First-principles data

| compound | symmetry | system | functional | remark | result | measured |
|---|---|---|---|---|---|---|
| RbCaH3 | Pm-3m | - | HSE06 hybrid DFT | - | calculated widest gap near the Fermi level 4.456 eV; calculated gap between filled and empty levels 4.456 eV | - |
| trigonal AlGa3Se4 | P3m1 | - | HSE06+D3 | - | calculated widest gap near the Fermi level 1.840 eV; calculated gap between filled and empty levels 1.840 eV | - |
| triclinic ZnSnPb4Te6 | P1 | neutral Te vacancy (V_Te) (next to 3 Pb, 2 Sn and 1 Zn), 36-atom supercell | HSE06 hybrid DFT | - | calculated widest gap near the Fermi level 0.310 eV; calculated gap between filled and empty levels 0.000 eV | - |
| triclinic CdAgKSe2 | P-1 | - | GW (G₀W₀@r²SCAN) | - | calculated widest gap near the Fermi level 2.817 eV; calculated gap between filled and empty levels 2.817 eV | - |
| Ba3CaGe2O8 | P-3m1 | Se substituting for O (2-fold site), 1 in 16 | DD-r²SCANH | - | calculated widest gap near the Fermi level 6.122 eV; calculated gap between filled and empty levels 6.122 eV | - |
| Bi2O2Se | I4/mmm | - | HSE06 hybrid DFT | - | calculated widest gap near the Fermi level 1.121 eV; calculated gap between filled and empty levels 1.121 eV | - |
| tetragonal AlB2N2P | I-4m2 | Al-site Sn (Sn_Al), with 20% tin | HSE06 hybrid DFT | - | calculated widest gap near the Fermi level 1.547 eV; calculated gap between filled and empty levels 0.000 eV | - |
| Sr-hardystonite (strontium zinc silicate) | - | Si-site Bi (Bi_Si), 1 out of 8 | HSE06 hybrid DFT | - | calculated widest gap near the Fermi level 2.513 eV; calculated gap between filled and empty levels 2.088 eV; net spin moment of the cell 1 μB; largest spin moment on one atom 0.389 μB | - |
| ilmenite-type zinc metatitanate | R-3 | Zn-site Cd (Cd_Zn), with 25% cadmium | HISS | - | calculated widest gap near the Fermi level 5.603 eV; calculated gap between filled and empty levels 5.603 eV | undoped ZnTiO3 (R-3): band gap 3.1 eV |
| monoclinic palladium(II) sulfate | C2/c | O-site H (H_O) (site 2 of 2), 1 out of 32 | DD-RSH-CAM | doubtful | calculated widest gap near the Fermi level 4.291 eV | - |
| orthorhombic CdNa2Br4 | Cmmm | neutral Na self-interstitial (Na_i), 28-atom supercell | HSE06 hybrid DFT | - | calculated widest gap near the Fermi level 3.928 eV; calculated gap between filled and empty levels 0.000 eV | - |
| monoclinic BiLaRb2Se4 | P2/m | neutral Rb vacancy (V_Rb) (site 2 of 2), 32-atom supercell | HSE06 hybrid DFT | - | calculated widest gap near the Fermi level 2.212 eV; calculated gap between filled and empty levels 0.000 eV | - |